Calculated properties

With r²SCAN, we obtain for a lattice Si atom given an initial recoil energy in N₄Si₃ (structure: β-Si₃N₄, coordination: 4 N, cell: 182 atoms, temperature: 0 K, knock-on direction: [-0.11 -0.13 0.24 1], angle from direction to a bonded neighbor: 23°, impact parameter: 0.7 Å to N 1.6 Å ahead, recoil energy: 56.3 eV, one trajectory) (remark: not checked against measurements) a maximum potential energy along the trajectory relative to the perfect crystal of 42.79 eV.

Calculations on the gas-phase reaction ZnCl → Zn + Cl with ωB97M-V//PBE0-D3(BJ) yield an enthalpy of bond dissociation at 298 K of 210.5 kJ/mol, a reaction Gibbs energy, ΔrG, at T = 298 K and p = 1 bar of 186 kJ/mol, a reaction Gibbs energy, ΔrG, at T = 500 K and p = 1 bar of 169 kJ/mol and a reaction Gibbs energy, ΔrG, at T = 700 K and p = 1 bar of 152 kJ/mol.